Calculated properties

With MPB, on r2SCAN with the gap of HSE06, we obtain for rhombohedral BaTiO3 a minimum wavelength for anomalous GVD in a waveguide of 634 nm.
Calculations on BaCaPb (Pnma) with MPB, on r2SCAN+rVV10 with the gap of HSE06 (remark: the shortest wavelength that was tried) yield a minimum wavelength for anomalous GVD in a waveguide of 2359 nm.
Calculations on AlTa2O6 (P42/mnm) (gap: G0W0) with MPB, on r2SCAN with the gap of VASP's G0W0@r2SCAN yield a minimum wavelength for anomalous GVD in a waveguide of 1339 nm.
Calculations on RbBa2Ta3O10 (P4/mmm) with MPB, on r2SCAN with the gap of HSE06 yield a minimum wavelength for anomalous GVD in a waveguide of 598 nm.
With MPB, on r2SCAN+rVV10 with the gap of HSE06, we obtain for Mg3In2S6 (R3) a minimum wavelength for anomalous GVD in a waveguide of 777 nm.
Calculations on tetragonal BaMoO4 (gap: G0W0) with MPB, on r2SCAN with the gap of G0W0@r2SCAN yield a minimum wavelength for anomalous GVD in a waveguide of 598 nm.
Calculations on Ca2YNbO6 (P21/c) with MPB, on r2SCAN with the gap of HSE06 yield a minimum wavelength for anomalous GVD in a waveguide of 624 nm.
With MPB, on r2SCAN+rVV10 with the gap of HSE06, we obtain for HgZn2S3 (Cmc21) a minimum wavelength for anomalous GVD in a waveguide of 812 nm.
Calculations on Ag2ZnIn2S5 (Cm) with MPB, on r2SCAN with the gap of HSE06 (remark: the shortest wavelength that was tried) yield a minimum wavelength for anomalous GVD in a waveguide of 1107 nm.
Calculations on pyrochlore Y2Ti2O7 (gap: G0W0) with MPB, on r2SCAN with the gap of G0W0@r2SCAN yield a minimum wavelength for anomalous GVD in a waveguide of 611 nm.
Calculations on NaTaN2 (R-3m) with MPB, on r2SCAN with the gap of HSE06 yield a minimum wavelength for anomalous GVD in a waveguide of 713 nm.
With MPB, on r2SCAN with the gap of HSE06, we obtain for rhombohedral CdTiO3 a minimum wavelength for anomalous GVD in a waveguide of 610 nm.
Calculations on RuAsTe (P21/c) with MPB, on r2SCAN with the gap of HSE06 (remark: the shortest wavelength that was tried) yield a minimum wavelength for anomalous GVD in a waveguide of 840 nm.
With MPB, on r2SCAN+rVV10 with the gap of HSE06, we obtain for Zn5Te4Se (I-4) a minimum wavelength for anomalous GVD in a waveguide of 770 nm.
Calculations on Mg3ZnTe4 (P-43m) with MPB, on r2SCAN with the gap of HSE06 yield a minimum wavelength for anomalous GVD in a waveguide of 804 nm.
Calculations on Sr4Ga2O7 (P21/c) with MPB, on r2SCAN with the gap of HSE06 yield a minimum wavelength for anomalous GVD in a waveguide of 656 nm.
With MPB, on r2SCAN with the gap of HSE06, we obtain for MgSb2O6 (P42/mnm) a minimum wavelength for anomalous GVD in a waveguide of 600 nm.
Calculations on tetragonal CaTiO3 with MPB, on r2SCAN with the gap of HSE06 yield a minimum wavelength for anomalous GVD in a waveguide of 673 nm.
With MPB, on r2SCAN with the gap of HSE06, we obtain for Ba3ZnTa2O9 (P-3m1) a minimum wavelength for anomalous GVD in a waveguide of 577 nm.
With MPB, on r2SCAN with the gap of HSE06, we obtain for LaSiTe3 (P21/c) a minimum wavelength for anomalous GVD in a waveguide of 777 nm.
Calculations on CaMgGeO4 olivine with MPB, on r2SCAN with the gap of HSE06 yield a minimum wavelength for anomalous GVD in a waveguide of 644 nm.
With MPB, on r2SCAN+rVV10 with the gap of HSE06, we obtain for Ba2TiS4 (Pnma) a minimum wavelength for anomalous GVD in a waveguide of 794 nm.
With MPB, on r2SCAN with the gap of HSE06, we obtain for gamma-Ag2WO4 a minimum wavelength for anomalous GVD in a waveguide of 636 nm.
With MPB, on r2SCAN with the gap of HSE06, we obtain for double perovskite Ca2AlTaO6 a minimum wavelength for anomalous GVD in a waveguide of 587 nm.